[r²SCAN] Ca3Sn2O7 in I4/mmm, no. 139: CBM effective mass = 0.35 m₀
[GGA-PBEsol] ZrO2 in Pca21, no. 29 (remark: doubtful): CBM effective mass = 1.90 m₀
[HSE] monoclinic Ga2S3: CBM effective mass = 0.27 m₀
[HSE06+D3(BJ)] Se3Te2 in Cc, no. 9: CBM effective mass = 0.40 m₀
[r²SCAN+SOC] CdS in R3m, no. 160, pressurized to 1.5 GPa: CBM effective mass = 0.16 m₀; vs lab value: CdS (P63mc) at ambient pressure: electron mass 0.21 m_e (average weighted mass)
[r²SCAN] Ga2Al2PAs3 in P3m1, no. 156, uniaxial ε_[0001] = +2%, ε⊥ = 0 (remark: doubtful): CBM effective mass = 0.33 m₀
[LDA] HgMg2S2Se in P3m1, no. 156: CBM effective mass = 0.11 m₀
[BEEF-vdW] monoclinic Ag2CO3: CBM effective mass = 0.70 m₀
[LDA] SiH8 in I-4m2, no. 119, pressurized to 1 GPa: CBM effective mass = 0.55 m₀
[SCAN] ordered Sn0.5Ge0.5O2 in P21/c, no. 14: CBM effective mass = 0.22 m₀
[HLE17] Ca2NbIrO6 in Fm-3m, no. 225 (remark: doubtful): CBM effective mass = 0.38 m₀
[LDA] CO2 in Pbcn, no. 60, pressurized to 3 GPa (remark: doubtful: the pseudopotential, basis or grid may have caused an error): CBM effective mass = 2.23 m₀
[r²SCAN+D3(BJ)] HfPtS4 in P1, at 1.5 GPa: CBM effective mass = 0.72 m₀
[r²SCAN] Ba4ZnO5 in I4, no. 79: CBM effective mass = 0.42 m₀
[SG4] Li2BeSnSe4 in I-4, no. 82, pressurized to 1.5 GPa (remark: doubtful): CBM effective mass = 0.29 m₀
[rVV10] C4H10Br2CuN10 in P-1, no. 2, pressurized to 2 GPa (remark: doubtful): CBM effective mass = 4.70 m₀
[r²SCAN+D3(BJ)] HfZrSeO5 in Pm, no. 6: CBM effective mass = 0.55 m₀
[MGGAC] SrCuSF in P4/nmm, no. 129, uniaxial strain ε = -3.6% along [001]: CBM effective mass = 0.40 m₀
[MS0] MgIn2SiN4 in I-42m, no. 121, (001) in-plane biaxial strain of +0.8%: CBM effective mass = 0.19 m₀
[HSE] RbVCl6 in C2/m, no. 12 (remark: doubtful): CBM effective mass = 2.57 m₀
[GGA-PBEsol] MgNiO2 in Pmmm, no. 47: CBM effective mass = 1.04 m₀
[r²SCAN+D3(BJ)] LiNb13O33 in C2/m: CBM effective mass = 0.88 m₀
[BEEF-vdW] GaAlSe3 in Cmc21, no. 36, uniaxial strain ε = +2% along [001] (remark: doubtful: it relaxed to a cell whose proportions differ from the given one's by over 8%): CBM effective mass = 0.20 m₀
[optB88-vdW] C10H20MgO12 in P-1, no. 2, pressurized to 1.5 GPa: CBM effective mass = 1.99 m₀